Computed values

crystal, space group, method, calculated minimum direct band gap [eV], measured
θ-alumina, "C2/m, No. 12", GW (G₀W₀@r2SCAN), 7.990, "Al2O3 (α, R-3c): band gap 8.7 eV (single crystal)"